crystal & symmetry & case & functional & remark & result \\
\hline
VSi3C4 & R3m & - & SevenNet-l3i5 (machine-learned potential) & without LO-TO splitting & highest Γ-point phonon frequency 838 cm-1 \\
Zr3Se2Te4 & P-3m1 & -2.25% biaxial strain in the (0001) plane & rVV10 & - & mean density of states in a window of roughly ±0.2 eV centred on EF 0.319 states/eV per atom; mean in-plane normal stress in the tension-positive convention -1.889 GPa \\
Cr2HfZr2S8 & C2/m & - & PET-OMat-S (machine-learned potential) & - & VRH shear modulus G 34.42 GPa; Young's modulus E in the Hill approximation 82.20 GPa; ν_VRH 0.194; polycrystalline longitudinal sound velocity 4.481 km/s; polycrystalline transverse sound velocity 2.760 km/s; elastic Debye temperature θD 331.8 K \\
Ti5MoRu4 & P4/mmm & - & AM05 & doubtful: it includes the strain energy of another functional's geometry & formation energy per atom -0.59 eV atom⁻¹ \\
Pt5NiPd4 & P4/mmm & - & PBEsol+DMFT & - & theoretical E_gap 0.00 eV \\
hexalithium uranate & R-3m & +3% biaxial strain in the (0001) plane, other dimensions held & DFT (r2SCAN) & doubtful & hole effective mass (harmonic mean over directions) 2.613 m_0 \\
Rh3Co2 & Cmmm & - & AM05 & - & magnetization M 0.87 μB/atom \\
MgScPdNi & F-43m & - & DFT (PBEsol) & - & lowest zone-center optical phonon frequency (negative if imaginary) 116.0 cm-1 \\
Ni5GaSe2 & I4/mmm & -1% biaxial strain in the (001) plane & TASK & - & theoretical E_gap 0.00 eV \\
LaPtAuPb2 & P4/nmm & - & DFT (PBEsol) & - & mean density of states in a window of roughly ±0.2 eV centred on EF 0.433 states/eV per atom \\
Nb2RuIrO8 & Imm2 & - & hybrid DFT (HSE06) & - & theoretical E_gap 1.39 eV \\
SnSi3O6 & R3 & - & DD-PBE0 & - & theoretical Eg^dir 3.393 eV \\
MgCd2Hg2Te5 & Imm2 & +4.5% biaxial strain in the (001) plane, other dimensions held & hybrid DFT (HSE06) & - & theoretical E_gap 0.72 eV \\
Sc4RhCo2Ag & R-3m & - & DFT (PBEsol) & - & volume 16.2 Å^3/atom \\
Ga5Al3As8 & R3m & -1% uniaxial strain along [11-20] & DFT (r2SCAN) & - & cell length c 78.68 Å; ρ_calc 4.710 g/cm^3; mean distance to the closest neighbouring atom 2.447 Å; smallest first-neighbour distance of arsenic 2.444 Å; longest As–neighbour distance in the first coordination sphere 2.459 Å; mean strain normal to the load axis 0.226 % \\
K2TeCl4I2 & I4/mmm & - & LAK & - & theoretical Eg^dir 2.308 eV \\